DFT results

Within r2SCAN+rVV10, the reaction O(surface) + Cl2(g) → 2 Cl(surface) + 1/2 O2(g) on initially bare RuO2(110) with 7.7 O per nm² removed and 2 Cl put in place of each (1.18 nm² cell) (remark: not checked against measurements; a rebuilt layer, which a real surface needn't reach; its electronic state is in doubt) is found to have a coverage-averaged reaction energy, 0 → this coverage of -0.60 eV.
Within r2SCAN+rVV10, the reaction 1/2 F2(g) → F(surface) on F-adsorbed Al(100) (θ = 12.6 F/nm², initially adsorbate-free surface) (1.27 nm² cell) (remark: this method missed its lab check; a rebuilt layer, which a real surface needn't reach) is found to have a coverage-averaged reaction energy, 0 → this coverage of -4.89 eV and a mean energy of reaction for raising the coverage from 9.4 per nm² to this value of -5.21 eV.
Within RPBE//r2SCAN+rVV10, the reaction 1/2 F2(g) → F(surface) on TiN(111), with a full layer of O in the places of the next N, after adsorbing 3.2 F per nm² (0.93 nm² cell) (remark: not checked against measurements; a rebuilt layer, which a real surface needn't reach) is found to have a coverage-averaged reaction energy, 0 → this coverage of -4.08 eV.
The reaction HI(g) → I(surface) + 1/2 H2(g) on initially bare RuAl(110), after adsorbing 4.0 I per nm² (1.00 nm² cell) was studied in rev-vdW-DF2//r2SCAN+rVV10 (remark: r2SCAN+rVV10 missed its lab check; r2SCAN+rVV10's magnetism here may be an artefact), where its coverage-averaged reaction energy, 0 → this coverage equals -2.15 eV.
The reaction 1/2 F2(g) → F(surface) on F-adsorbed Cu(111) (θ = 27.3 F/nm², initially adsorbate-free surface) (0.66 nm² cell) was studied in RPBE//r2SCAN+rVV10 (remark: r2SCAN+rVV10 missed its lab check; a rebuilt layer, which a real surface needn't reach), where its coverage-averaged reaction energy, 0 → this coverage equals -2.19 eV and its mean energy of reaction for raising the coverage from 18.2 per nm² to this value equals -2.10 eV.
Within r2SCAN+rVV10, the reaction O(surface) + 1/2 S2(g) → S(surface) + 1/2 O2(g) on originally bare a-HfO2 slab with 2.5 S atoms/nm² substituted on O sites (1.20 nm² cell) (remark: not checked against measurements; a rebuilt layer, which a real surface needn't reach; one patch of a glass that a learned potential made) is found to have a coverage-averaged reaction energy, 0 → this coverage of 1.51 eV.
The reaction O(surface) + 2 HF(g) → 2 F(surface) + H2O(g) on rearranged form of fluorinated β-Ga2O3(010), with terminal F and bridging F, after replacing 2.9 O per nm² by 2 F each (1.37 nm² cell) was studied in HSE06//r2SCAN+rVV10 (remark: not checked against measurements; a rebuilt layer, which a real surface needn't reach), where its coverage-averaged reaction energy, 0 → this coverage equals -0.84 eV and its mean energy of reaction for raising the coverage from 2.2 per nm² to this value equals -1.01 eV.
The reaction HF(g) → HF(surface, split or whole) on initially clean (010) facet of α-phase MoO3 with HF adsorbed to a surface density of 0.8 × 10¹⁴ molecules/cm² (1.29 nm² cell) was studied in (RPA+rSE)@PBEsol//r2SCAN+rVV10 (remark: not checked against measurements; rSE may overbind here; the slab may be too thin), where its coverage-averaged reaction energy, 0 → this coverage equals -0.29 eV.
The reaction 1/2 N2(g) → N(surface) on initially bare Ru(0001), after adsorbing 15.9 N per nm² (0.76 nm² cell) was studied in RPBE//r2SCAN+rVV10 (remark: r2SCAN+rVV10 missed its lab check; a rebuilt layer, which a real surface needn't reach), where its coverage-averaged reaction energy, 0 → this coverage equals 0.40 eV and its mean energy of reaction for raising the coverage from 11.9 per nm² to this value equals 1.02 eV.
The reaction Cl(g) → Cl(surface) on monolayer MoS2 with 2.9 Cl per nm² adsorbed (1.40 nm² cell) was studied in r2SCAN+rVV10 (remark: not checked against measurements; a rebuilt layer, which a real surface needn't reach; this coverage is unstable against its neighbours, or a lower structure was missed), where its coverage-averaged reaction energy, 0 → this coverage equals -0.87 eV.
Within r2SCAN+rVV10, the reaction 1/2 O2(g) → O(surface) on initially bare Pt(111), after adsorbing 1.2 O per nm² (0.80 nm² cell) (remark: this method missed its lab check; r2SCAN+rVV10's magnetism here may be an artefact) is found to have a coverage-averaged reaction energy, 0 → this coverage of -1.34 eV.
The reaction N(surface) + 3 HCl(g) → 3 Cl(surface) + NH3(g) on reconstructed clean β-Si3N4(0001) surface after replacement of 1.3 N atoms per nm² with 3 Cl each (1.50 nm² cell) was studied in RPBE//r2SCAN+rVV10 (remark: not checked against measurements; a rebuilt layer, which a real surface needn't reach; its edge-sharing tetrahedra may be unusually reactive), where its coverage-averaged reaction energy, 0 → this coverage equals -5.96 eV and its mean energy of reaction for raising the coverage from 0.7 per nm² to this value equals -6.64 eV.
The reaction F(g) → F(surface) on F adsorbed on clean AlN(10-10), coverage 8.6 nm⁻² (0.93 nm² cell) was studied in HSE06//r2SCAN+rVV10 (remark: not checked against measurements; a rebuilt layer, which a real surface needn't reach), where its coverage-averaged reaction energy, 0 → this coverage equals -4.94 eV.
The reaction HF(g) → HF(surface, split or whole) on ZnO (0001) facet (wurtzite, fluorinated, bridging F density 5.6 nm⁻²) after an areal HF uptake of 0.9 nm⁻² (1.08 nm² cell) was studied in HSE06//r2SCAN+rVV10 (remark: not checked against measurements; a rebuilt layer, which a real surface needn't reach; the polar slab has an unscreened field), where its coverage-averaged reaction energy, 0 → this coverage equals -1.54 eV.
Within r2SCAN+rVV10, the reaction 1/2 Cl2(g) → Cl(surface) on Cl-adsorbed Pd(110) (θ = 14.0 Cl/nm², initially adsorbate-free surface) (0.86 nm² cell) (remark: this method missed its lab check; a rebuilt layer, which a real surface needn't reach; its electronic state is in doubt; r2SCAN+rVV10's magnetism here may be an artefact) is found to have a coverage-averaged reaction energy, 0 → this coverage of -1.48 eV and a mean energy of reaction for raising the coverage from 9.3 per nm² to this value of -0.96 eV.
The reaction HBr(g) → HBr(surface, split or whole) on initially bare amorphous InGaZnO4, after adsorbing 12.0 HBr per nm² (1.16 nm² cell) was studied in r2SCAN+rVV10 (remark: not checked against measurements; a rebuilt layer, which a real surface needn't reach; one patch of a glass that a learned potential made), where its coverage-averaged reaction energy, 0 → this coverage equals -1.62 eV and its mean energy of reaction for raising the coverage from 7.7 per nm² to this value equals -1.17 eV.